Simulation summary

We ran PBEsol on HSE06 geometries on chromium incorporated on the aluminum sublattice (Cr_Al) in sapphire (alumina) (charge 0, spin 3/2, about C3 symmetry, nucleus: Al with 6 O at 1.85 to 1.98 Å, 3.53 Å from the atom with the most spin, mean of 3 alike) and found that its ²⁷Al quadrupolar coupling constant is 2.12 MHz and its Voronoi spin population of the atom is 0.003 electrons. When the complex formed by the aluminum vacancy and a hydrogen interstitial defect (V_Al–H_i) in wurtzite aluminum nitride (P6_3mc, hexagonal) (charge +1, spin 3/2, about Cs symmetry, nucleus: Al with 4 N at 1.87 to 1.89 Å, 1.89 Å from the atom with the most spin) is calculated with HSE06 hybrid DFT (remark: a state with opposed spins is lower; the ground state is unsure), the ²⁷Al quadrupolar coupling constant is 4.31 MHz, the asymmetry parameter of the electric-field-gradient (EFG) tensor is 0.10, the Voronoi spin population of the atom is -0.001 electrons, the PAW-sphere s spin population of the atom is -0.003 electrons, the net p-electron spin within the atom's projector augmented-wave sphere is -0.006 electrons and the d-projected spin magnetization within the atom's PAW sphere is 0.004 electrons.